DFT results

## AlZr₂Sc [#119]
r²SCAN results
remark: metallic, and in good metals electrons carry most of the heat
electronic thermal conductivity from the Wiedemann–Franz law at 300 K: 9.7 W m-1 K-1
Pugh's ratio B/G: 1.77
longitudinal wave speed cL: 5.54 km/s
S-wave velocity VS: 3.14 km/s
mean sound speed: 3.49 km/s
Debye temperature θD: 376 K
κph,min: 0.86 W m-1 K-1

## Li2CdSn [Fm-3m]
r²SCAN results
remark: metallic, and in good metals electrons carry most of the heat
electronic thermal conductivity from the Wiedemann–Franz law at 300 K: 28 W m-1 K-1
Pugh's ratio B/G: 2.34
longitudinal wave speed cL: 3.39 km/s
S-wave velocity VS: 1.77 km/s
mean sound speed: 1.98 km/s
Debye temperature θD: 222 K
κph,min: 0.55 W m-1 K-1

## MgZr2Cu [P4mm]
r²SCAN results
remark: metallic, and in good metals electrons carry most of the heat
electronic thermal conductivity from the Wiedemann–Franz law at 300 K: 29 W m-1 K-1
Pugh's ratio B/G: 1.78
longitudinal wave speed cL: 4.89 km/s
S-wave velocity VS: 2.77 km/s
mean sound speed: 3.08 km/s
Debye temperature θD: 338 K
κph,min: 0.79 W m-1 K-1

## AgCu₃ [#129]
r²SCAN results
remark: metallic, and in good metals electrons carry most of the heat
electronic thermal conductivity from the Wiedemann–Franz law at 300 K: 290 W m-1 K-1
Pugh's ratio B/G: 5.01
longitudinal wave speed cL: 4.30 km/s
S-wave velocity VS: 1.71 km/s
mean sound speed: 1.93 km/s
Debye temperature θD: 245 K
κph,min: 0.78 W m-1 K-1

## Sn₂RhCa [#63]
r²SCAN results
remark: metallic, and in good metals electrons carry most of the heat
electronic thermal conductivity from the Wiedemann–Franz law at 300 K: 38 W m-1 K-1
Pugh's ratio B/G: 1.95
longitudinal wave speed cL: 4.23 km/s
S-wave velocity VS: 2.33 km/s
mean sound speed: 2.60 km/s
Debye temperature θD: 276 K
κph,min: 0.63 W m-1 K-1

## antiperovskite PtFe₃N
r²SCAN results
remark: metallic, and in good metals electrons carry most of the heat
PBEsol Wiedemann-Franz electronic thermal conductivity κel at 300 K: 32 W m-1 K-1
Pugh's ratio B/G: 2.98
longitudinal wave speed cL: 5.35 km/s
S-wave velocity VS: 2.58 km/s
mean sound speed: 2.90 km/s
Debye temperature θD: 383 K
κph,min: 1.2 W m-1 K-1

## Ir₇Ti [#225]
r²SCAN results
remark: metallic, and in good metals electrons carry most of the heat
electronic thermal conductivity from the Wiedemann–Franz law at 300 K: 80 W m-1 K-1
Pugh's ratio B/G: 1.55
longitudinal wave speed cL: 5.65 km/s
S-wave velocity VS: 3.33 km/s
mean sound speed: 3.69 km/s
Debye temperature θD: 453 K
κph,min: 1.2 W m-1 K-1

## SrLaPt2P2 [P-3m1]
r²SCAN results
remark: metallic, and in good metals electrons carry most of the heat
electronic thermal conductivity from the Wiedemann–Franz law at 300 K: 34 W m-1 K-1
Pugh's ratio B/G: 2.20
longitudinal wave speed cL: 4.38 km/s
S-wave velocity VS: 2.33 km/s
mean sound speed: 2.61 km/s
Debye temperature θD: 279 K
κph,min: 0.65 W m-1 K-1